First-principles data

monoclinic SiSeS (P2$_1$/c, No. 14), temperature: 300
functional: Boltzmann equation in PET-MAD, on a structure that the potential relaxed and DFT didn't
directionally averaged lattice contribution to the thermal conductivity at 300 K (MLFF + BTE): 2.99 W/mK
κ$_{ph}$ at 300 K along the most thermally conductive direction, from the BTE using a machine learning potential (MLP): 5.51 W/mK
lowest directional lattice thermal conductivity at 300 K from the Boltzmann transport equation with a machine-learning interatomic potential: 0.59 W/mK
ratio of maximum to minimum directional lattice thermal conductivity at 300 K from the Boltzmann transport equation with a machine learning interatomic potential: 9.35
Tr(κ$_L$)/3 of the isotope-pure crystal at 300 K from the phonon Boltzmann equation with an ML interatomic potential: 3.08 W/mK
average phonon linewidth-to-frequency ratio at 300 K from the Boltzmann transport equation with a machine-learned interatomic potential: 0.99 %

hexagonal GaN (P6$_3$mc, No. 186), temperature: 300
functional: Boltzmann equation in PET-MAD, on a structure that the potential relaxed and DFT didn't
directionally averaged lattice contribution to the thermal conductivity at 300 K (MLFF + BTE): 213.14 W/mK
κ$_{ph}$ at 300 K along the most thermally conductive direction, from the BTE using a machine learning potential (MLP): 213.29 W/mK
lowest directional lattice thermal conductivity at 300 K from the Boltzmann transport equation with a machine-learning interatomic potential: 213.07 W/mK
ratio of maximum to minimum directional lattice thermal conductivity at 300 K from the Boltzmann transport equation with a machine learning interatomic potential: 1.00
Tr(κ$_L$)/3 of the isotope-pure crystal at 300 K from the phonon Boltzmann equation with an ML interatomic potential: 288.64 W/mK
average phonon linewidth-to-frequency ratio at 300 K from the Boltzmann transport equation with a machine-learned interatomic potential: 0.17 %
experiment: GaN (phase not stated): thermal conductivity = 2.1 W/(cm K) (298 K, high-quality single crystal)